{"compound": "rhombohedral CdPb4S3Se2", "space_group": "R3m", "method": "PBEsol", "hole mass (harmonic mean over directions) [m_e]": 0.197}
{"compound": "monoclinic KCsO", "space_group": "C2/m", "method": "GAM", "remark": "doubtful", "hole mass (harmonic mean over directions) [m_e]": 4.556}
{"compound": "trigonal Zn2Ba2O2SeTe", "space_group": "P3m1", "method": "r2SCAN", "hole mass (harmonic mean over directions) [m_e]": 0.360}
{"compound": "SrBi2HfSO5", "space_group": "P1", "method": "r2SCAN", "remark": "doubtful", "hole mass (harmonic mean over directions) [m_e]": 0.917}
{"compound": "tetragonal ordered SrS0.2Se0.8", "space_group": "I4/mmm", "method": "LDA", "hole mass (harmonic mean over directions) [m_e]": 0.419}
{"compound": "monoclinic CuTeSeCl", "space_group": "P2_1/c", "system": "free-standing 2D crystal, layer count 3", "method": "r²SCAN+D3(BJ)", "hole mass (harmonic mean over directions) [m_e]": 0.882}
{"compound": "orthorhombic AuAgY2Ba2Te6", "space_group": "Amm2", "method": "rMS-RPBEl", "hole mass (harmonic mean over directions) [m_e]": 0.306, "energy of mixing from BaYAgTe3 and BaYAuTe3 in the Cmcm structure [meV/atom]": -0.194}
{"compound": "monoclinic BeMnTe2", "space_group": "Cm", "method": "r2SCAN", "remark": "not the ground state", "hole mass (harmonic mean over directions) [m_e]": 0.323, "shear modulus (Hill average) [GPa]": 22.14, "Young's modulus (Hill average) [GPa]": 57.75, "largest spin moment on one atom [μB]": 4.567, "Poisson's ratio (Hill average)": 0.304, "longitudinal speed of sound in a polycrystal [km/s]": 4.007}